Formula, Space group, System, Theory, Result
CaRh4P3, "P4/mmm, No. 123", -, PBEsol, density of states N(E) averaged over approximately E_F ± 0.4 eV 0.367 states/eV per atom
Nb2SC MAX phase, "P63/mmc, No. 194", -, PBEsol, density of states N(E) averaged over approximately E_F ± 0.4 eV 0.454 states/eV per atom
Zr4GaSi, I422, "neutral Si vacancy, 24-atom cell", HSE06, density of states N(E) averaged over approximately E_F ± 0.4 eV 0.610 states/eV per atom
V2MoMn, "Fm-3m, No. 225", "Ti dopant on a vanadium site (Ti_V), 25% Ti substitution", LDA, density of states N(E) averaged over approximately E_F ± 0.4 eV 0.770 states/eV per atom
ZrTiW2Si8, C222, "neutral Ti-on-Si antisite (next to 5 Si, 1 Ti, 3 W and 1 Zr), 24-atom cell", r²SCAN, density of states N(E) averaged over approximately E_F ± 0.4 eV 0.321 states/eV per atom
TiNbCAs, "P63mc, No. 186", "neutral As self-interstitial (As_i), 32 atoms/cell", r²SCAN, density of states N(E) averaged over approximately E_F ± 0.4 eV 0.335 states/eV per atom
CaAg2TeSe4, Imma, -, LDA, density of states N(E) averaged over approximately E_F ± 0.4 eV 0.455 states/eV per atom
Hf6RhSn2, "P-62m, No. 189", -, r²SCAN+rVV10, density of states N(E) averaged over approximately E_F ± 0.4 eV 0.725 states/eV per atom
ScTiIr, "P31m, No. 157", -, r²SCAN, density of states N(E) averaged over approximately E_F ± 0.4 eV 0.990 states/eV per atom
Ni5InTe, P4/mmm, "I substituting for Te, 1 in 4", r²SCAN+SOC, density of states N(E) averaged over approximately E_F ± 0.4 eV 0.670 states/eV per atom
Ta2NbSi2, "P4/mbm, No. 127", "W dopant on a Nb site (WNb), 1 in every 6 substituted", r²SCAN, density of states N(E) averaged over approximately E_F ± 0.4 eV 0.513 states/eV per atom
CuPtF6, "R-3, No. 148", "vanadium dopant on a Pt site, 1 in every 4 substituted", r²SCAN+D3(BJ)-ATM, density of states N(E) averaged over approximately E_F ± 0.4 eV 0.319 states/eV per atom; spin polarisation in the vicinity of the Fermi level -91.41 %; cell spin magnetic moment 3 μ_B; max. atomic spin moment m_s 0.713 μ_B
Sr2AuCu3Sn4, "P-4m2, No. 115", "neutral Sn vacancy (VSn) (site 1 of 3), 30 atoms/cell", r²SCAN, density of states N(E) averaged over approximately E_F ± 0.4 eV 0.404 states/eV per atom
TiWN, I41md, "P substituting for N, 1 in 10", optB88-vdW, density of states N(E) averaged over approximately E_F ± 0.4 eV 0.573 states/eV per atom
Ir3Ni, "P-6m2, No. 187", "neutral Ni-on-Ir antisite (NiIr) (next to 9 Ir and 3 Ni), 36 atoms/cell", HSE06, density of states N(E) averaged over approximately E_F ± 0.4 eV 0.906 states/eV per atom
tungsten diphosphide, "C2/m, No. 12", -, HSE06, density of states N(E) averaged over approximately E_F ± 0.4 eV 0.205 states/eV per atom